Computed values

Crystal	Functional	Remark	Result
melt-quenched amorphous Ga20Ge34Te30Se16	r2SCAN+rVV10	a learned potential made the glass	harmonic specific heat at 100 K 0.201 J/(g K); harmonic specific heat at 150 K 0.237 J/(g K); harmonic specific heat at 200 K 0.253 J/(g K); harmonic specific heat at 250 K 0.262 J/(g K); harmonic specific heat at 300 K 0.267 J/(g K); harmonic specific heat at 400 K 0.272 J/(g K)
melt-quenched amorphous Si0.53Mg0.47O0.749N0.521	r2SCAN+rVV10	a learned potential made the glass	harmonic specific heat at 500 K 1.02 J/(g K); harmonic specific heat at 600 K 1.07 J/(g K)
melt-quenched amorphous Si0.58Al0.42O0.768N0.681	r2SCAN+rVV10	a learned potential made the glass	harmonic specific heat at 100 K 0.204 J/(g K); harmonic specific heat at 150 K 0.364 J/(g K); harmonic specific heat at 200 K 0.508 J/(g K); harmonic specific heat at 250 K 0.632 J/(g K); harmonic specific heat at 300 K 0.733 J/(g K); harmonic specific heat at 400 K 0.883 J/(g K)
melt-quenched amorphous Al0.57Hf0.43O0.686N0.686	r2SCAN+rVV10	a learned potential made the glass	harmonic specific heat at 100 K 0.130 J/(g K); harmonic specific heat at 150 K 0.205 J/(g K); harmonic specific heat at 200 K 0.269 J/(g K); harmonic specific heat at 250 K 0.322 J/(g K); harmonic specific heat at 300 K 0.362 J/(g K); harmonic specific heat at 400 K 0.417 J/(g K)
melt-quenched amorphous (In2O3)0.653(WO3)0.215(SiO2)0.132	r2SCAN+rVV10	a learned potential made the glass	harmonic specific heat at 100 K 0.166 J/(g K); harmonic specific heat at 150 K 0.237 J/(g K); harmonic specific heat at 200 K 0.290 J/(g K); harmonic specific heat at 250 K 0.330 J/(g K); harmonic specific heat at 300 K 0.360 J/(g K); harmonic specific heat at 400 K 0.398 J/(g K)
a-Fe54Co23P23	r2SCAN	a learned potential made the glass	harmonic specific heat at 100 K 0.247 J/(g K); harmonic specific heat at 150 K 0.341 J/(g K); harmonic specific heat at 200 K 0.393 J/(g K); harmonic specific heat at 250 K 0.424 J/(g K); harmonic specific heat at 300 K 0.442 J/(g K); harmonic specific heat at 400 K 0.462 J/(g K)
melt-quenched amorphous (In2O3)0.835(SiO2)0.165	r2SCAN+rVV10	a learned potential made the glass	harmonic specific heat at 100 K 0.170 J/(g K); harmonic specific heat at 150 K 0.245 J/(g K); harmonic specific heat at 200 K 0.302 J/(g K); harmonic specific heat at 250 K 0.343 J/(g K); harmonic specific heat at 300 K 0.373 J/(g K); harmonic specific heat at 400 K 0.412 J/(g K)
melt-quenched amorphous Sb46Se54	r2SCAN+rVV10	a learned potential made the glass	harmonic specific heat at 500 K 0.250 J/(g K); harmonic specific heat at 600 K 0.251 J/(g K)
a-Fe62Co12Si10B16	r2SCAN	a learned potential made the glass	harmonic specific heat at 500 K 0.508 J/(g K); harmonic specific heat at 600 K 0.517 J/(g K)
melt-quenched amorphous Si10B75N15 (at.%, 2.677 g/cm3)	r2SCAN+rVV10	a learned potential made the glass	harmonic specific heat at 500 K 1.42 J/(g K); harmonic specific heat at 600 K 1.54 J/(g K)
melt-quenched amorphous (ZrO2)0.66(HfO2)0.34	r2SCAN+rVV10	a learned potential made the glass	harmonic specific heat at 500 K 0.438 J/(g K); harmonic specific heat at 600 K 0.452 J/(g K)
melt-quenched amorphous As19Te34Se47	r2SCAN+rVV10	a learned potential made the glass	harmonic specific heat at 500 K 0.259 J/(g K); harmonic specific heat at 600 K 0.260 J/(g K)
melt-quenched amorphous (HfO2)0.53(MgO)0.47	r2SCAN+rVV10	a learned potential made the glass	harmonic specific heat at 500 K 0.432 J/(g K); harmonic specific heat at 600 K 0.446 J/(g K)
melt-quenched amorphous (SiO2)0.765(La2O3)0.235	r2SCAN+rVV10	a learned potential made the glass	harmonic specific heat at 100 K 0.205 J/(g K); harmonic specific heat at 150 K 0.298 J/(g K); harmonic specific heat at 200 K 0.371 J/(g K); harmonic specific heat at 250 K 0.429 J/(g K); harmonic specific heat at 300 K 0.476 J/(g K); harmonic specific heat at 400 K 0.544 J/(g K)
amorphous Al47Si35Ti11Ba7 oxide	r2SCAN+rVV10	a learned potential made the glass	harmonic specific heat at 100 K 0.238 J/(g K); harmonic specific heat at 150 K 0.377 J/(g K); harmonic specific heat at 200 K 0.494 J/(g K); harmonic specific heat at 250 K 0.590 J/(g K); harmonic specific heat at 300 K 0.668 J/(g K); harmonic specific heat at 400 K 0.781 J/(g K)
melt-quenched amorphous Si0.78Al0.22O0.582N0.872	r2SCAN+rVV10	a learned potential made the glass	harmonic specific heat at 100 K 0.193 J/(g K); harmonic specific heat at 150 K 0.349 J/(g K); harmonic specific heat at 200 K 0.490 J/(g K); harmonic specific heat at 250 K 0.612 J/(g K); harmonic specific heat at 300 K 0.715 J/(g K); harmonic specific heat at 400 K 0.868 J/(g K)